crystal & space group & method & remark & hole effective mass mh* harmonically averaged over directions [mₑ] \\
\hline
Sc2HfO5 & #15 & r2SCAN+D3(BJ)-ATM & doubtful & 2.149 \\